β′-AgZn (1 1 1) in Pm$\bar{3}$m, cubic, top layer half a layer of Zn, then Ag
functional: r2SCAN meta-GGA
outward shift δz of outer Zn atoms with respect to mid-slab: -0.34 Å

Cd$_2$HgS$_3$ (0 1 0) in Cc, monoclinic, top layer HgCdS$_2$, then Cd$_2$S$_2$
functional: r2SCAN+rVV10
outward shift δz of outer S atoms with respect to mid-slab: 0.16 Å
outward shift δz of outer Hg atoms with respect to mid-slab: -0.48 Å
outward shift δz of outer Cd atoms with respect to mid-slab: -0.51 Å

BCo$_3$Sn (1 1 1) in Pm$\bar{3}$m, cubic, top layer half a layer of B, then Co$_3$Sn
functional: r2SCAN meta-GGA
outward shift δz of outer B atoms with respect to mid-slab: 0.04 Å

SiTe$_2$Y$_3$ (0 1 1) in Immm, orthorhombic, top layer half a layer of Y, then Te
functional: r2SCAN+rVV10
outward shift δz of outer Y atoms with respect to mid-slab: -0.51 Å

C$_2$SiTa$_3$ (10$\bar{1}$0) in P6$_3$/mmc, hexagonal, top layer 0.5 Si (out of TaSi), then Ta (out of TaC), C (out of TaC), TaSi$_{0.5}$ (out of TaSi) and TaC
functional: r2SCAN meta-GGA
outward shift δz of outer Si atoms with respect to mid-slab: 0.00 Å

Fe2B7 in Pbam, (100) surface, ending in FeB3 over 2 B
functional: r2SCAN meta-GGA
outward shift δz of outer Fe atoms with respect to mid-slab: -0.14 Å

AlC$_4$LiN$_8$Sr$_2$ (0 0 1) in C2/c, monoclinic, top layer half a layer of N, then C
functional: r2SCAN meta-GGA
outward shift δz of outer N atoms with respect to mid-slab: -0.45 Å

BiSbTe in Pnma, (101) surface, ending in BiTe over Te
functional: r2SCAN+rVV10
outward shift δz of outer Bi atoms with respect to mid-slab: -0.11 Å
outward shift δz of outer Te atoms with respect to mid-slab: 0.13 Å